Simulation summary

- CaYAu2Ga4 (space group Amm2), substitutional titanium on the calcium site (Ti_Ca), 1 in 4: hybrid DFT (HSE06) density of electronic states g(E) within roughly 0.4 eV on either side of the Fermi level 0.271 states/eV per atom
- B6C (space group R-3m), substitutional gallium on the boron site (Ga_B) (next to 1 C), 1 in 48: DFT (LDA) density of electronic states g(E) within roughly 0.4 eV on either side of the Fermi level 0.145 states/eV per atom
- MgPt2 (space group I41/amd), Pb substituting for Mg, 1 in 8: DFT (r2SCAN) density of electronic states g(E) within roughly 0.4 eV on either side of the Fermi level 0.404 states/eV per atom
- tantalum diboride (space group P-3m1), substitutional yttrium on the tantalum site (Y_Ta), 1 in 18: optB88-vdW density of electronic states g(E) within roughly 0.4 eV on either side of the Fermi level 0.314 states/eV per atom
- HfZr2Se3Te3, substitutional bromine on the tellurium site (Br_Te) (site 3 of 3) in a sheet, 1 in 9: DFT (PBEsol) (remark: doubtful) density of electronic states g(E) within roughly 0.4 eV on either side of the Fermi level 0.258 states/eV per atom
- Zr3N (space group P-31c): vdW-DF3-opt1 density of electronic states g(E) within roughly 0.4 eV on either side of the Fermi level 0.846 states/eV per atom
- AuIn2Sn2Sb (space group R-3m): DFT (LDA) (remark: doubtful) density of electronic states g(E) within roughly 0.4 eV on either side of the Fermi level 0.501 states/eV per atom
- HfNb2VN4 (space group P3m1), neutral nitrogen self-interstitial (N_i), 32-atom cell: hybrid DFT (HSE06) density of electronic states g(E) within roughly 0.4 eV on either side of the Fermi level 0.232 states/eV per atom
- PtPd8As2 (space group P-1), neutral palladium vacancy defect (Vac_Pd) (next to 3 As, 8 Pd and 2 Pt), 33-atom cell: hybrid DFT (HSE06) density of electronic states g(E) within roughly 0.4 eV on either side of the Fermi level 0.479 states/eV per atom
- BaPt2Al2 (space group P4/nmm): DFT (r2SCAN) density of electronic states g(E) within roughly 0.4 eV on either side of the Fermi level 0.530 states/eV per atom
- Y4AlS3 (space group Cmmm): OFR2 density of electronic states g(E) within roughly 0.4 eV on either side of the Fermi level 0.366 states/eV per atom
- A15 triniobium aluminide: DFT (PBEsol) density of electronic states g(E) within roughly 0.4 eV on either side of the Fermi level 1.252 states/eV per atom